Within MACE-MPA-0 (machine-learned potential), CsKAsH in #156 (remark: without LO-TO splitting) is found to have a highest zone-center phonon of 1906 cm⁻¹. VRuIr₂O₈ in #71 was studied in revTPSS, where its magnetic moment equals 0.07 μB per atom. Al₄BAs₅ in #160 was studied in optB88-vdW, where its formation energy equals -0.34 eV per atom. ScInAl2N4 in C2/m (-1% biaxial strain in the (001) plane) was studied in MACE-MPA-0 (machine-learned potential), where its volume equals 10.2 Å³ per atom. La₂Ag₂SiGa in #156 was studied in HSE06 hybrid DFT (remark: doubtful: it includes the strain energy of another functional's geometry), where its formation energy equals -0.55 eV per atom. Within DFT (PBEsol), SrZrBi₂O₈ in #12 (remark: doubtful: it relaxed to a cell whose proportions differ from the given one's by over 8%) is found to have a bulk modulus of 135 GPa. AuSb in #11 was studied in DFT (PBEsol), where its phonon-limited resistivity at 300 K equals 13.4 μΩ cm. Within HSE06 hybrid DFT, Mg₄Ag₃In in #123 is found to have a lowest optical phonon at the zone centre (negative if imaginary) of 64.61 cm⁻¹.